Computed values

HSE06 gives the (001) TaPd$_{3}$ surface (Pmmn) (9.7 Å film) (remark: doubtful: it includes the strain energy of another functional's geometry) an E$_{surf}$ of 1.79 J/m^2.
PET-MAD-S 1.6 (machine-learned potential) predicts that the (100) TiVAs surface (P4/nmm) (7.1 Å film) has an E$_{surf}$ of 2.21 J/m^2.
MACE-MPA-0 (machine-learned potential) gives the (010) Rb$_{2}$Pd$_{3}$S$_{4}$ surface (Fddd) (8.0 Å film) an E$_{surf}$ of 0.68 J/m^2.
r2SCAN+SOC gives the (11$\bar{2}$0) Ba$_{2}$ZnAl surface (R3m) (6.7 Å film) an E$_{surf}$ of 0.52 J/m^2.
LDA predicts that the (100) TaGa$_{2}$Al surface (I4/mmm) (15.2 Å film) (remark: doubtful: it includes the strain energy of another functional's geometry) has an E$_{surf}$ of 1.86 J/m^2.
BEEF-vdW predicts that the (10-10) surface of FeAl6Si2 (P-62m) (11.5 Å film) (remark: doubtful: it includes the strain energy of another functional's geometry) has an E$_{surf}$ of 0.94 J/m^2.
EAM (force field) predicts that the (0001) PtNi$_{2}$Cu$_{3}$ surface (R$\bar{3}$m) (18.8 Å film) has an E$_{surf}$ of 2.05 J/m^2.
PBEsol predicts that the (101) surface of Y2Au2Sn (P42/mnm) (10.7 Å film) has an E$_{surf}$ of 1.11 J/m^2.
r2SCAN+D3(BJ) predicts that the (010) surface of Sc2S3 (C2/c) (16.3 Å film) has an E$_{surf}$ of 0.71 J/m^2.
r²SCAN predicts that the (001) SrGeSe$_{3}$ surface (C2/m) (9.4 Å film) has an E$_{surf}$ of 0.20 J/m^2.
LDA gives the (010) Nb$_{5}$Al surface (Cmmm) (13.6 Å film) (remark: doubtful: it includes the strain energy of another functional's geometry) an E$_{surf}$ of 2.87 J/m^2.
BEEF-vdW gives the (001) Zr$_{2}$Pd$_{2}$Au surface (Cmcm) (4.9 Å film) (remark: doubtful: it includes the strain energy of another functional's geometry) an E$_{surf}$ of 1.43 J/m^2.
r²SCAN predicts that the (11-20) surface of Ca2LuSbO6 (R-3) (5.7 Å film) has an E$_{surf}$ of 1.28 J/m^2.
HISS+SOC gives the (100) surface of Sr2CdPAs (Cmc21) (8.7 Å film) (remark: doubtful: it includes the strain energy of another functional's geometry) an E$_{surf}$ of 0.94 J/m^2.
SevenNet-l3i5 (machine-learned potential) gives the (110) surface of Zr2Pt3Si4 (Cmce) (10.1 Å film) an E$_{surf}$ of 1.25 J/m^2.
MACE-MPA-0 (machine-learned potential) gives the (100) Pd$_{4}$Cu$_{5}$ surface (I4/mmm) (8.0 Å film) an E$_{surf}$ of 1.53 J/m^2.
HSE06 gives the (010) MgLu$_{2}$TiO$_{6}$ surface (P2$_{1}$/c) (8.3 Å film) an E$_{surf}$ of 1.38 J/m^2.
r2SCAN+D3(BJ) gives the (010) Ba$_{2}$GeO$_{2}$S$_{2}$ surface (P2$_{1}$/m) (12.2 Å film) an E$_{surf}$ of 0.63 J/m^2.
HSEsol gives the (10$\bar{1}$0) Ti$_{2}$Si surface (P6$_{3}$/mmc) (7.6 Å film) (remark: doubtful: it includes the strain energy of another functional's geometry) an E$_{surf}$ of 2.79 J/m^2.
PBEsol predicts that the (010) Na$_{2}$TlAs surface (P2$_{1}$/m) (9.1 Å film) has an E$_{surf}$ of 0.41 J/m^2.
r²SCAN predicts that the (10$\bar{1}$1) α-quartz germanium oxide surface (6.9 Å film) has an E$_{surf}$ of 1.36 J/m^2.
LDA predicts that the (100) BeZnSe$_{2}$ surface (Pmn2$_{1}$) (9.5 Å film) (remark: doubtful: it includes the strain energy of another functional's geometry) has an E$_{surf}$ of 0.58 J/m^2.
SevenNet-l3i5 (machine-learned potential) gives the (001) surface of TiPdP (Pnma) (10.9 Å film) an E$_{surf}$ of 1.22 J/m^2.
r²SCAN predicts that the (100) Co$_{2}$Al surface (Cmmm) (8.0 Å film) (remark: doubtful: it includes the strain energy of another functional's geometry) has an E$_{surf}$ of 2.29 J/m^2.
PBEsol predicts that the (010) surface of Sn5HgSe6 (C2/m) (18.8 Å film) has an E$_{surf}$ of 0.39 J/m^2.
PBEsol gives the (10$\bar{1}$1) HfCu$_{2}$ surface (P6/mmm) (6.7 Å film) an E$_{surf}$ of 1.89 J/m^2.
r2SCAN+SOC predicts that the (001) BiGaSe$_{3}$ surface (P2$_{1}$/m) (20.0 Å film) (remark: doubtful: it includes the strain energy of another functional's geometry) has an E$_{surf}$ of 0.29 J/m^2.
r²SCAN gives the (010) surface of Pd2Ni3GeSi3 (Amm2) (21.5 Å film) (remark: doubtful: it includes the strain energy of another functional's geometry) an E$_{surf}$ of 1.56 J/m^2.
HSE06 predicts that the (100) HfTa$_{2}$Ge$_{2}$ surface (P4/mbm) (10.4 Å film) (remark: doubtful: it includes the strain energy of another functional's geometry) has an E$_{surf}$ of 2.48 J/m^2.
PBEsol+D3 gives the (11$\bar{2}$0) ordered Hg$_{0.75}$Zn$_{0.25}$Te surface (R3m) (11.3 Å film) (remark: doubtful: it includes the strain energy of another functional's geometry) an E$_{surf}$ of 0.41 J/m^2.
HSE06 gives the (100) surface of Hf4Ru3Ir (I4/mmm) (9.1 Å film) (remark: doubtful: it includes the strain energy of another functional's geometry) an E$_{surf}$ of 2.21 J/m^2.
PET-OMat-S+D3(BJ) (machine-learned potential) predicts that the (11$\bar{2}$0) HgZn$_{4}$SeTe$_{4}$ surface (R3m) (8.6 Å film) has an E$_{surf}$ of 0.36 J/m^2.